First-principles data

We ran r2SCAN on ordered Mg0.5Zn0.5O (space group P3m1, trigonal) and found that its lattice parameter a is 3.261 Å and its lattice parameter c is 5.135 Å.
When ordered Mg0.6Zn0.4S (space group I4/mmm, tetragonal) is calculated with r2SCAN, the lattice parameter a is 3.641 Å and the lattice parameter c is 25.75 Å.
When FeCoB (space group Ima2, orthorhombic) is calculated with PBE, the lattice parameter a is 4.204 Å, the lattice constant b is 5.043 Å, the lattice parameter c is 5.036 Å, the mass density is 7.814 g/cc, the average distance from each atom to its closest neighbor is 2.132 Å and the shortest interatomic distance d_min is 2.102 Å.
When Br substituting for Te in InBTeF4 (space group F-43m) (1 in 4) is calculated with PBE, the lattice parameter a is 7.720 Å, the average distance from the impurity site to the 20 nearest atoms is 3.281 Å and the per-atom volume change ΔV/V0 is -0.128 %.
We ran PBE+D3(BJ) on indium-site tin (Sn_In) in InGa3Se3S (space group P3m1, trigonal) (1 in every 4 substituted) and found that its lattice parameter a is 3.798 Å, its lattice parameter c is 15.86 Å, its average distance from the impurity site to the 4 nearest atoms is 2.641 Å and its per-atom volume change ΔV/V0 is -0.290 %.
We ran PBEsol on Zn substituting for Si (14-fold site) in TiNbSi4 (space group F222) (6.25% Zn) and found that its lattice parameter a is 4.812 Å, its lattice constant b is 8.244 Å, its lattice parameter c is 8.591 Å, its average distance from the impurity site to the 14 nearest atoms is 2.828 Å and its per-atom volume change ΔV/V0 is 0.702 %.
We ran r2SCAN on tin-site thallium (Tl_Sn) in Pb3SnS4 (space group P4/mmm, tetragonal) (1 in every 4 substituted) and found that its lattice parameter a is 4.200 Å, its lattice parameter c is 11.89 Å, its average distance from the impurity site to the 6 nearest atoms is 3.123 Å and its per-atom volume change ΔV/V0 is 0.162 %.
We ran PBEsol on titanium-site bismuth (Bi_Ti) (site 2 of 2) in HfZrTi2O8 (space group Imm2, orthorhombic) (1 in every 6 substituted) and found that its lattice parameter a is 6.727 Å, its lattice constant b is 6.733 Å, its lattice parameter c is 6.265 Å, its average distance from the impurity site to the 6 nearest atoms is 2.193 Å and its per-atom volume change ΔV/V0 is 3.380 %.